- h-BN (P63/mmc), As on B's site: HSE (remark: a charge may not be stable) photoluminescence linewidth at 300 K for recombination of a conduction-band electron with the defect in charge state +1 0.68 eV
- gas-phase reaction NbF5(SMe2) → NbF5 + Me2S: a collision-limit estimate on PBE0-D3(BJ) (remark: not checked against measurements) log10 of the upper limit to the high-pressure-limit rate constant (s⁻¹) at 200 °C 8.6, log10 of the upper limit to the high-pressure-limit rate constant (s⁻¹) at 300 °C 10.2, log10 of the upper limit to the high-pressure-limit rate constant (s⁻¹) at 400 °C 11.3
- fcc Ir (Fm-3m), Ir migration by the vacancy mechanism, path: a nearest-neighbour hop: GGA-PBEsol (remark: this method missed its lab check) volume of migration, defined as +∂Em/∂p 3.3 Å³, biaxial strain sensitivity of the activation energy for migration, (111) plane, tension positive, signed minimum over orientations -154 meV/%, strain derivative of the migration barrier for biaxial strain in the (111) plane (tensile positive), maximum over orientations -83 meV/%, min. dE_m/dε over orientations (uniaxial stress ∥ [100], tensile ε > 0) -194 meV/%, maximum strain derivative of the migration barrier over orientations, uniaxial stress along [100] (tensile strain positive) 45 meV/%
- clean NiSi(010) (Pnma setting, b the shortest axis), Cl atom (bonded to Si, and to Ni of the surface; one of 2 alike) of intact adsorbed SiMeCl3, coverage = 0.89/nm2: PBEsol ΔSCF on r2SCAN+rVV10 geometries (remark: not checked against measurements; the thin slab distorts; the surface is metastable, as it has a lower form; at best metastable, as a reacted form is lower) core-level Cl 2p3/2 binding-energy shift (relative to Cl bonded to Si in gaseous SiMeCl3, after adding the adsorbate-free surface's work function) -3.03 eV
- bare AlN(10-10) following fluorine adsorption, 4.3 × 10¹⁴ cm⁻² F added, reaction HF(g) → F(surface) + 1/2 H2(g), periodic surface cell, 0.93 nm² in area: RPBE//r2SCAN+rVV10 (remark: not checked against measurements; a rebuilt layer, which a real surface needn't reach) average ΔE of reaction over the coverage range from zero to the present coverage -1.18 eV
- *BH3 → *BH2 + *H on Mo(110) predosed with bromine to 6.2 atoms nm⁻², slab area 1.12 × 10⁻¹⁴ cm² per cell: harmonic transition-state theory on optB88-vdW//rev-vdW-DF2 (remark: the same calculation in rev-vdW-DF2 missed its lab check on clean surfaces' barriers) log10 kf(200 °C) in s⁻¹ 11.4, log10 kf(300 °C) in s⁻¹ 11.7, log10 kf(400 °C) in s⁻¹ 11.9, log10 of the reverse rate constant in s⁻¹ at 300 °C, per site at unit coverages 8.9
- a 3-atom Ru cluster on hydroxylated α-Al2O3(0001), with 15.3 bridging OH per nm², lowest form found, unreacted with the surface: r2SCAN+rVV10 (remark: this method missed its lab check; rests on an intact structure that is metastable against reacting with the surface) −E_form per atom of the adsorbed cluster, relative to isolated adatoms (positive = stable) 1.83 eV, energy to remove one atom from the cluster as an isolated adatom 2.88 eV
- oxidative addition RhH(CO)3(g) + SiH2Cl2(g) → RhH(SiH2Cl)Cl(CO)3(g): PBE0-D3(BJ)//ωB97X-D3(BJ) (remark: the same calculation in ωB97M-V missed its lab check on activation energies) 298 K activation enthalpy for the singlet channel measured from the separated-reactant asymptote 55.6 kJ/mol
- single Ga-for-Rh substitution 2.3 Å under the mixed Al–Rh termination of RhAl(110): RPBE on rescaled rev-vdW-DF2 geometries (remark: the same calculation in rev-vdW-DF2 missed its lab check on pure metals) substitution energy of Ga for Rh (Ga referenced to gas-phase GaH3 minus 3/2 H2, Rh to solid Rh) 1.10 eV, segregation energy E_seg with respect to the same type of site at a depth of 4.3 Å (negative if this site is favoured) -0.71 eV
- bimolecular gas-phase addition step H2O + MoO2F2 → MoO(OH)2F2: ωB97M-V//ωB97X-D3(BJ) (remark: not checked against measurements) enthalpy change of the reaction at 298 K -16.5 kJ/mol, ΔG of reaction at 100 °C and 1 bar 35.1 kJ/mol, ΔG of reaction at 200 °C and 1 bar 48.8 kJ/mol, ΔG of reaction at 300 °C and 1 bar 62.3 kJ/mol, ΔG of reaction at 400 °C and 1 bar 75.6 kJ/mol
- Si(100)-(2×1) with every dimer capped by one NH2 and one H, the NH2 groups aligned on one side of the row, Cl atom (bonded to Al; one of 3 alike) of intact adsorbed AlCl3, coverage = 0.85/nm2: HSE06 ΔSCF on r2SCAN+rVV10 geometries (remark: not checked against measurements) EB(Cl 2p3/2) − EB(Cl 2p3/2, Cl bonded to Al in AlCl3 gas) -3.07 eV
- Ag replacing Ti at the (011) twin boundary of C54-type TiSi2, 0.88 solutes/nm², a < b < c setting: GGA-PBEsol (remark: not checked against measurements) segregation energy from the same sort of site in bulk TiSi2 (negative if bound) at the most stable site -0.47 eV
- perovskite-phase CaTiO3 with Ca and O vacancies (1 and 1, respectively, per 8 formula units), space group P1, fully optimized lattice, most stable atomic arrangement found: r2SCAN+rVV10 (remark: not checked against measurements; functionals give different space groups) O-projected weight of the valence band edge 0.95, normalized projection of the CBM onto Ti atoms 0.94, normalized projection of the CBM onto O atoms 0.05
- tetragonal (P42/nmc) Hf0.5Zr0.5O2 co-doped with 6.25 at.% In and 6.25 at.% Ta (cation basis), fully relaxed Hf14Zr14In2Ta2O64 supercell, one special quasi-random structure: r2SCAN+rVV10 (remark: this method missed its lab check) mean static k value at fixed strain 63.6, minimum principal value of the static relative permittivity tensor at fixed strain 17.9, intermediate principal component of the static permittivity tensor (clamped) 81.0, highest principal static relative permittivity at constant strain 91.8
- the aqueous equilibrium [Sr(H2O)9]²⁺ ⇌ [Sr(OH)(H2O)7]⁺ + H2O + H⁺: PBE0-D3(BJ)/SMD//B3LYP-D4 with 12 explicit outer waters (remark: the same calculation in ωB97M-V/SMD missed its lab check; the method's mean absolute error on like measurements is 2.2 log units) acid ionization constant (pK_a) at 25 °C 10.3
- Ag adatom on Ti(0001), adsorbed without reacting with the surface: r2SCAN+rVV10 (remark: this method missed its lab check; the slab's magnetism may be an artefact) energy released on adsorbing a free atom from vacuum (positive if exothermic) 3.02 eV
- Mo(NH)F* → Mo(HF)N* on the Mo/N-terminated β-Mo2N(001) surface: rev-vdW-DF2 (remark: the barrier may be far too high, as the path may not begin at the reactant's lowest pose) N–H distance in the transition state, breaking bond 1.38 Å, F-H separation at the saddle point for the nascent bond 1.13 Å, TS imaginary mode frequency with a frozen slab (absolute value) 865 1/cm, Bader charge on the adsorbate in the transition state (net) -0.52 e, ZPE correction to the forward barrier -0.13 eV
- SiBr2N(CH3)2 adsorbed on the (010) surface of ScSi with mixed Sc/Si termination (lattice parameters c < a < b): r2SCAN+rVV10//rev-vdW-DF2 (remark: the same calculation in rev-vdW-DF2 missed its lab check; some starts fell apart, so it may be short-lived) formation energy against CH4(g), NH3(g), SiH4(g), HBr(g) and H2(g) -2.08 eV
- an adlayer of iPr-amd on Si-terminated NiSi2(111), 1.54 nm² cell, iPr-amd: N,N'-diisopropylacetamidinate: rev-vdW-DF2 (remark: not checked against measurements) adlayer energy of formation normalized per adsorbate, 0.7 adsorbates per nm², reference gases CH4, NH3 and H2 5.37 eV, adlayer energy of formation normalized per adsorbate, 1.3 adsorbates per nm², reference gases CH4, NH3 and H2 5.37 eV, adlayer energy of formation normalized per adsorbate, 2.0 adsorbates per nm², reference gases CH4, NH3 and H2 5.75 eV, adlayer energy of formation normalized per adsorbate, 2.6 adsorbates per nm², reference gases CH4, NH3 and H2 6.04 eV
- diffusion of the Ti self-interstitial along the coincidence interface of C54 TiSi2(001) with bcc Ta(110), matched at 6:15 surface cells, rotated by 10.7°, Ta strained by 1.6% and 0.2%, with a the shortest axis and c the longest: r²SCAN (remark: this method missed its lab check; an idealized interface) ΔEm ([110]) 2.69 eV, in-plane migration barrier perpendicular to [110] 2.69 eV
- the gas-phase dissociation (CF3)2CO → CF3CO + CF3, parent molecule: hexafluoroacetone: r2SCAN-D4//ωB97X-D3(BJ) (remark: not checked against measurements) bond dissociation energy D_0 3.22 eV
- gas-phase reaction SiH3N(C(CH3)(NCH3))(CH3) → CH3NC(CH3)NCH2 + SiH4: PBE0-D3(BJ) (remark: not checked against measurements) reaction enthalpy ΔrH at T = 298 K 185.1 kJ/mol, ΔS_rxn (298 K, 1 bar) 149 J/(mol K)
- freestanding ZrO2 membrane with (101) faces and 4 cation layers, derived from the polar oIII polymorph (Pca2_1), polar axis ∥ c, adsorbate-free: HSE06 on r2SCAN+rVV10 geometries (remark: this method missed its lab check; the k-mesh can miss a band edge) IE from the bulk valence band edge (P⁺ face) 6.51 eV, bulk-referenced ionization potential of the negatively polarized surface 7.56 eV
- GaN (P63mc, No. 186), interstitial fluorine at an a-type threading edge dislocation (TED), Burgers vector 1/3⟨11-20⟩, line along [0001], glide plane (1-100), core structure: 5/7 ring, one defect per 10.4 Å of line: r²SCAN dNN(F) at the dislocation core, q = +1 1.88 Å, Löwdin charge on F at the dislocation core in charge state +1 -0.41 e, separation between the most favourable binding site and the centre of the dislocation core in charge state +1 0.8 Å, excess Voronoi volume, in the undecorated dislocation core, of the lowest-energy site for defect charge +1 2.8 %